Simulation summary

formula	space group	case	method	remark	result
Sn4AlAg3Ca2	P-4m2	neutral point defect Ag_i, 30-atom cell, from the pure elements	HSE06	doubtful: it includes the strain energy of another functional's geometry	defect formation energy 1.38 eV
Cd3S2Se	Cc	(010) surface, 10.9 Å film	HSEsol	-	IP 6.44 eV
Ga2Rh2Y	Cmme	point defect Al_Ga (4-fold site), 1 in 12	PBEsol	-	ΔE_sub -0.24 eV
In6Ag6Ca	C2/m	neutral point defect V_In (site 2 of 3), 26-atom cell	HSE06	-	density of states within about 0.4 eV of the Fermi energy 0.311 states/eV per atom
Al3NiY	Pnma	(010)-oriented surface, 6.0 Å film	r2SCAN	-	density of states within about 0.2 eV of the Fermi energy 0.611 states/eV per atom
SrHgPb	P63mc	-	mBEEF	doubtful	density of states within about 0.2 eV of the Fermi energy 0.204 states/eV per atom
UBaSi2O8	Cmcm	point defect In_Si, 1 in 4	PBEsol	-	ΔE_sub 6.88 eV
La3AuZn2	-	(110) film, about 8 Å thick	PBEsol	-	electron work function 3.15 eV
Pd5S2	C2/c	(001)-oriented surface, 10.7 Å film	HSEsol	doubtful: it includes the strain energy of another functional's geometry	γ_surf 0.85 J/m2
MoSrO4	P2_1/c	(001)-oriented surface, 10.5 Å film	r2SCAN	-	calculated band-gap energy 4.40 eV
GaAgMgCa	F-43m	(110)-oriented surface, 7.3 Å film	PBEsol	-	γ_surf 0.80 J/m2
Ti3InN	C2/m	(010) surface, 8.3 Å film	PBEsol	-	γ_surf 1.82 J/m2
BiYLaTe	R3m	-	PET-MAD-S 1.6 (machine-learned potential)	-	Voigt–Reuss–Hill shear modulus 22.31 GPa; Young's modulus E in the Hill approximation 58.05 GPa; second-order elastic constant C11 80.04 GPa; second-order elastic constant C12 28.80 GPa; second-order elastic constant C13 40.49 GPa; second-order elastic constant C33 59.74 GPa
Na5HCl4	C2/m	-	r2SCAN	doubtful	directionally averaged hole effective mass (harmonic mean) 4.664 m₀
GaAgMg2Ba	I4mm	-	HSE06	doubtful: it includes the strain energy of another functional's geometry	ΔEf -0.25 eV/atom
V2CaO6	C2/c	(001)-oriented surface, 11.1 Å film	MS-PBEl	-	E_vac − E_CBM 3.86 eV
Sc2AuAl3	P63/mmc	(10-10) surface, 13.9 Å film	HSE06	doubtful: it includes the strain energy of another functional's geometry	γ_surf 1.34 J/m2
Zr2BiNaO6	R3	point defect S_O (4-fold site), 1 in 18	HSE06	-	lattice parameter along the a axis 5.774 Å; c lattice constant 14.56 Å; average distance from the dopant site to its 4 nearest neighbors 2.624 Å; relative variation of the volume per atom 3.386 %
VAsTe	Immm	-	MS-PBEl	-	density of states within about 0.4 eV of the Fermi energy 0.445 states/eV per atom; spin polarisation near the Fermi level 35.44 %; maximum local spin moment 1.194 μB
Sc2SbSe	R-3m	(11-20)-oriented surface, 9.9 Å film	MACE-MPA-0 (machine-learned potential)	-	γ_surf 0.81 J/m2
AlCu2Pt	C2/m	(010)-oriented surface, 6.9 Å film	PBEsol	doubtful	density of states within about 0.2 eV of the Fermi energy 0.435 states/eV per atom
Al4InAs2Sb3	Cm	(010)-oriented surface, 4.3 Å film	HSE06	-	IP 5.63 eV
CrMo	Cmmm	(010)-oriented surface, 6.4 Å film	LDA	doubtful: it includes the strain energy of another functional's geometry	γ_surf 3.27 J/m2
Zn3LaCa2	P4/mmm	(110)-oriented surface, 10.2 Å film	r2SCAN	-	electron work function 2.96 eV
KInH	R-3m	(11-20) surface, 7.6 Å film	PBEsol	-	γ_surf 0.42 J/m2
Ni4Ti2Hf2SiGe3	Cm	-	SevenNet-l3i5 (machine-learned potential)	-	transverse acoustic velocity vT in polycrystalline form 2.337 km s⁻¹; θD from elastic constants 312.9 K
Cd2HgTe3	Cmc21	-	WC	doubtful: it includes the strain energy of another functional's geometry	ΔH_mix relative to HgTe (P63mc) and CdTe (P63mc) 3.002 meV/atom
Sc6BiSe3	P21/m	-	HSE06	-	density of states within about 0.4 eV of the Fermi energy 0.511 states/eV per atom
AlScGa2O6	R3	-	r2SCAN	-	K0 221 GPa
HfNAt	Pmmn	two-dimensional (2D) nanosheet, 2 layers	r2SCAN+D3(BJ)	-	E_vac − E_CBM 3.74 eV
ZnCoIr2	P4mm	(110)-oriented surface, 7.6 Å film	PBEsol	-	nearest-neighbor distance averaged over all atoms 2.511 Å; film thickness t from the outermost nuclear positions 5.990 Å; separation of the closest pair of atoms 2.461 Å
GaIn3TeSe2S	Pm	-	r2SCAN	-	effective mass of electrons 0.16 m₀